{"compound": "Se + Os system (two neutral atoms in free space)", "system": "lowest state identified, spin-unrestricted SCF", "method": "scalar-relativistic r2SCAN", "N↑ − N↓ at 0.35 Å separation": 2, "N↑ − N↓ at 0.4 Å separation": 2, "N↑ − N↓ at 0.45 Å separation": 2, "N↑ − N↓ at 0.5 Å separation": 2, "N↑ − N↓ at 0.6 Å separation": 2, "N↑ − N↓ at 0.7 Å separation": 2}
{"compound": "gaseous IrCp(C2H4)2", "system": "name: (cyclopentadienyl)bis(ethylene)iridium", "method": "r2SCAN-D4//ωB97X-D3(BJ)", "remark": "not checked against measurements", "VIE [eV]": 7.41, "adiabatic ionisation potential (AIP) [eV]": 6.95}
{"compound": "elementary step OC(O)C(O)CC(O)O* + * → OC(O)CC(O)CO* + O* on Cu(111)", "method": "optB88-vdW//rev-vdW-DF2", "remark": "not checked against measurements", "ΔE_rxn (species adsorbed separately) [eV]": 0.87}
{"compound": "wurtzite GaN", "space_group": "P6_3mc", "system": "nitrogen-site arsenic next to an interstitial hydrogen atom, charge +1, atom: Ga with 2 N at 1.85 Å, 1 H at 1.89 Å and 1 As at 2.27 Å, 1.9 Å from the defect", "method": "PBEsol ΔSCF on r2SCAN geometries", "remark": "such values missed their lab check, which had only other elements", "binding-energy shift of the Ga 2p photoemission peak from its position in the defect-free material [eV]": 1.12}
{"compound": "Ru + Xe system (two neutral atoms in free space)", "system": "most stable electronic state found", "method": "scalar-relativistic r2SCAN", "energy of the highest occupied orbital at an internuclear distance of 0.8 Å [eV]": -4.99, "energy of the highest occupied orbital at an internuclear distance of 0.9 Å [eV]": -4.72, "energy of the highest occupied orbital at an internuclear distance of 1 Å [eV]": -5.05, "energy of the highest occupied orbital at an internuclear distance of 1.1 Å [eV]": -5.64, "energy of the highest occupied orbital at an internuclear distance of 1.2 Å [eV]": -5.12, "energy of the highest occupied orbital at an internuclear distance of 1.3 Å [eV]": -5.16}
{"compound": "wurtzite-type GaN with yttrium substituted on 8.33% of the cation sites", "system": "unstressed, disorder represented by a single Ga44Y4N48 quasirandom cell", "method": "DFT-PBEsol", "remark": "not checked against measurements", "a [angstrom]": 3.236, "c [angstrom]": 5.218}
{"compound": "C15 Al2Sc", "method": "DFT (r2SCAN)", "remark": "not checked against measurements", "ρλ at constant λ [×10⁻¹⁶ Ω m²]": 13.8}
{"compound": "W(100) substrate with a pseudomorphic Hf coating", "method": "RPBE", "remark": "the same calculation in r2SCAN+rVV10 missed its lab check on wetting", "wetting energy per atom for monolayer 1 (relative to unstrained bulk metal, negative if wetting is favorable) [eV]": -1.45, "layer-resolved formation energy per atom, ML 2, relative to unstrained bulk metal [eV]": 0.16, "layer-resolved formation energy per atom, ML 3, relative to unstrained bulk metal [eV]": 0.10, "difference in surface energy between the 1 ML-covered and clean substrate, film atoms referenced to the bulk metal [J/m²]": -2.28, "first-layer binding energy per atom with respect to isolated gas-phase atoms (positive if bound) [eV]": 7.35}